Calculated properties

When lithium hexafluorozirconate (C2/c, no. 15) is calculated with r²SCAN, the ε(0) is 8.8. We ran r2SCAN's bands fitted to HSE06's (with spin-orbit coupling) on Be₄S₅Zn (I4̄, no. 82) (temperature: 300, bands: hse06, carriers: holes, doping: 19) and found that its E_g of the adopted band structure in HSE06 with spin-orbit interaction is 4.15 eV. When AlTeBr3Cl4 (R3) is calculated with r2SCAN+D4, the formation energy from the elements is -1.07 eV per atom. We ran GGA-PBE on Pt₃SbSr (P4mm, no. 99) and found that its magnetic moment per atom is 0.00 μB per atom. When Ca₂H₂Pb (I4/mmm, no. 139) is calculated with r²SCAN, the formation energy from the elements is -0.71 eV per atom. When hafnium trisulfide (P2₁/m, no. 11) is calculated with HSE, the theoretical bandgap energy is 1.97 eV. As measured, it has an optical gap of 1.95 eV (ZrSe3 type, diffuse reflectance spectroscopy). We ran Boltzmann equation in PET-MAD, on a structure that the potential relaxed and DFT didn't on Ba₄P₂Te (I4̄2d, no. 122) (temperature: 300) and found that its average lattice thermal conductivity at 300 K from the Boltzmann transport equation with a machine-learned potential is 1.10 W/(m K), its κ_L along the highest-κ_L direction (BTE, MLIP, 300 K) is 1.11 W/(m K), its lattice contribution to the thermal conductivity at 300 K, minimized over direction (Boltzmann equation, ML interatomic potential) is 1.10 W/(m K), its MLIP-based Boltzmann-transport lattice thermal conductivity anisotropy (highest/lowest direction) at 300 K is 1.01, its average isotopically pure lattice thermal conductivity at 300 K (BTE, machine-learning potential) is 1.11 W/(m K) and its MLIP-predicted mean relative line width of the phonon modes at 300 K from the Peierls-Boltzmann equation is 2.7 %. We ran r2SCAN+rVV10 on Ge₃Y (Cmcm, no. 63) and found that its formation energy from the elements is -0.51 eV per atom. When scandium trifluoride (P4/mbm, no. 127) is calculated with r²SCAN, the formation energy from the elements is -4.26 eV per atom. In the lab, ScF3 (Pm-3m) shows a formation enthalpy of -1629.2 kJ/mol (298 K). We ran HSE on SrZn2As2 (P-3m1) and found that its theoretical E_g (direct) is 1.11 eV and its density is 5.40 g/cc. We ran r2SCAN+D4 on HfTiCl4 (Pmn21) and found that its atomic volume is 21.2 Å3/atom. When HgO₃Sb (P3̄1m, no. 162) is calculated with r²SCAN, the electron band mass is 0.21 m₀. We ran r2SCAN+rVV10 on LuTe₄ (P4/nmm, no. 129) and found that its magnetic moment per atom is 0.00 μB per atom. When Li2NiOsH6 (Fm-3m) is calculated with r²SCAN, the largest local moment is 1.06 Bohr magnetons, the magnetization is 0.00 T and the lowest energy among non-FM spin configurations, referenced to FM is -280 meV per magnetic atom. When AlF₆Lu (C2/m, no. 12) is calculated with r²SCAN, the atomic volume is 14.6 Å3/atom. We ran r²SCAN on MgPdSn (P6̄2m, no. 189) and found that its atomic volume is 18.9 Å3/atom. We ran r²SCAN on CsZnInTe3 (Pmn21) and found that its magnetic moment per atom is 0.00 μB per atom. When NNbS (P2₁/m, no. 11) is calculated with r2SCAN+rVV10, the theoretical bandgap energy is 0.63 eV. When B₂Na₂O₅ (C2, no. 5) is calculated with r2SCAN+rVV10, the density is 2.99 g/cc and the cohesive energy per atom is 5.33 eV per atom. We ran PBEsol with the coupling to phonons on LaTeY (I4/mmm, no. 139) and found that its Sommerfeld coefficient is 10.53 mJ/(mol K²). We ran r2SCAN+rVV10 on HgS₄Sb₂ (C2/m, no. 12) and found that its density is 4.80 g/cc and its cohesive energy per atom is 2.92 eV per atom. We ran Boltzmann equation in PET-MAD, on a structure that the potential relaxed and DFT didn't on Cs2BaP2 (P63/mmc) (temperature: 300) and found that its average lattice thermal conductivity at 300 K from the Boltzmann transport equation with a machine-learned potential is 1.04 W/(m K), its κ_L along the highest-κ_L direction (BTE, MLIP, 300 K) is 1.10 W/(m K), its lattice contribution to the thermal conductivity at 300 K, minimized over direction (Boltzmann equation, ML interatomic potential) is 0.93 W/(m K), its MLIP-based Boltzmann-transport lattice thermal conductivity anisotropy (highest/lowest direction) at 300 K is 1.19, its average isotopically pure lattice thermal conductivity at 300 K (BTE, machine-learning potential) is 1.04 W/(m K) and its MLIP-predicted mean relative line width of the phonon modes at 300 K from the Peierls-Boltzmann equation is 4.8 %. When lanthanum monogermanide (Cmcm, no. 63) is calculated with r2SCAN+rVV10, the density is 6.58 g/cc, the energy relative to competing phases is 16 meV/atom and the DOS at E_F is 0.65 per eV per atom. We ran r²SCAN on BCuIr (Fdd2, no. 43) and found that its formation energy from the elements is -0.21 eV per atom. We ran optB86b-vdW on CdI2-type MgI2 (P-3m1) and found that its density is 4.50 g/cc and its energy relative to competing phases is -604 meV/atom. When MgI2 (P-3m1) is measured, the density is 4.43 g/cm³ (298 K). We ran r²SCAN on As₂CsRu₂ (I4/mmm, no. 139) and found that its electron-phonon resistivity at 300 K is 32.5 micro-ohm cm. We ran GGA-PBEsol on Co₂LiP₂ (I4/mmm, no. 139) and found that its density is 5.11 g/cc and its DOS at E_F is 0.62 per eV per atom. When Hg₂PbRa₂ (Immm, no. 71) is calculated with r2SCAN+rVV10, the formation energy from the elements is -0.53 eV per atom. When AlGaHgSe₄ (I4̄, no. 82) is calculated with r2SCAN+rVV10, the min. optical phonon freq. (Γ point) is 52 cm^-1 and the maximum zone-center phonon frequency with LO-TO splitting is 385 cm^-1. When BaPb₄Tl₄ (I4/mmm, no. 139) is calculated with r2SCAN+rVV10, for the best-conducting or the mean polarisation, the lowest plasmon resonance energy (max-conductivity or avg. polarization) is 10.64 eV. When Ru₂Sb₂Sr (I4/mmm, no. 139) is calculated with r²SCAN, the atomic volume is 22.7 Å3/atom. When Al₂AsGaS₃ (Cm, no. 8) is calculated with r2SCAN+rVV10, the formation energy from the elements is -0.93 eV per atom.